Calculated properties

(100)-oriented Si0.5Ge0.5 with every surface dimer passivated as Si–OH and Ge–H, on alternate sides of the dimer row, etch step (*Ge)2(*GeH)Si(OH) + HF(g) + HF(g) → (*Ge)2(*GeH)SiF + HF(g) + H2O(g) (HF replacing OH, with a second HF as the proton's relay), at the Si atom initially bonded to one O (1.66 Å) and three Ge (2.39, 2.39, 2.46 Å), 1.66 Å bond cleaved, 1.22 nm² surface cell
functional: HSE06-D3(BJ)//r2SCAN+rVV10
remark: its k-points omit Γ, so the gap may be too wide; one random arrangement of the alloy
E_LUMO of the reacted slab (E_vac = 0, any gas product removed): -3.31 eV

hydroxylated α-cristobalite SiO2(101) (single silanols, 4.9 OH/nm²), reaction O-InMe2* + NH2 → O-InMe(CH2)* + NH3 (hydrogen abstraction by a radical; following O-H* + InMe3 → O-InMe2* + CH4; the grafted In is bonded to one O and one OH of the surface), cell area 1.63 nm²
functional: HSE06-D3(BJ)//r2SCAN+rVV10
E_LUMO − E_vac of the slab after reaction, with any gaseous byproduct removed: -2.55 eV

(0001) surface of β-Si3N4 terminated by NH2 (6.0 nm⁻²) and NH (6.0 nm⁻²), etch step (*N)SiF3 + H2(g) → *NH + SiHF3(g) (H2 breaking the last Si-N back bond; once the site has reacted with 2 HF; the site also has a dative bond), cell area 1.50 nm²
functional: HSE06-D3(BJ)//r2SCAN+rVV10
remark: the reference surface relaxed to a lower form
E_LUMO of the reacted slab (E_vac = 0, any gas product removed): -0.72 eV

slab of Si(111) whose top-layer atoms are each capped with one H, etch step (*Si)SiH(OH)2 + HF(g) → *SiH + SiHF(OH)2(g) (HF breaking the last Si-Si back bond), cell area 1.15 nm²
functional: r2SCAN+rVV10
remark: its k-points omit Γ, so the gap may be too wide
E_LUMO of the reacted slab (E_vac = 0, any gas product removed): -3.62 eV

H-covered diamond(111), reaction H* + H* → H2(g) (recombinative desorption) at two neighbouring top atoms (C-H and C-H), 0.88 nm² cell
functional: HSE06-D3(BJ)//r2SCAN+rVV10
remark: its k-points omit Γ, so the gap may be too wide
E_LUMO − E_vac of the slab after reaction, with any gaseous byproduct removed: -1.58 eV

Ge(111), with one Cl on each top Ge atom, etch step (*Ge)3GeCl + H2O(g) → (*Ge)3Ge(OH) + HCl(g) (H2O replacing Cl), 1.25 nm² cell
functional: r2SCAN+rVV10
remark: its k-points omit Γ, so the gap may be too wide
E_LUMO of the reacted slab (E_vac = 0, any gas product removed): -4.84 eV

slab of GaN(10-10) with one OH adsorbed at each top-layer Ga site and one H at each top-layer N site, etch step *Ga + *NH + HCl(g) + H2O(g) → *Ga-Cl + *NH-H + H2O(g) (HCl splitting its H-Cl bond over Ga and NH, with H2O as the proton's relay), cell area 0.99 nm²
functional: HSE06-D3(BJ)//r2SCAN+rVV10
E_LUMO of the reacted slab (E_vac = 0, any gas product removed): -3.64 eV